DFT results

| Crystal | Space group | Case | Method | Result |
|---|---|---|---|---|
| CdMg₂Sc | I4/mmm, #139 | - | PET-OMat-S (machine-learned potential) | Hill shear modulus 22.28 GPa; Hill Young's modulus E_H 57.75 GPa; elastic constant C11 98.47 GPa; elastic constant C12 3.51 GPa; elastic constant C13 42.13 GPa; elastic constant C33 53.36 GPa |
| RbRhS₂ | R3m, #160 | on the lattice of CsRhS2 | DFT-PBEsol | Hill shear modulus 31.17 GPa; Hill Young's modulus E_H 78.49 GPa; elastic constant C11 121.2 GPa; elastic constant C12 39.40 GPa; elastic constant C13 25.08 GPa |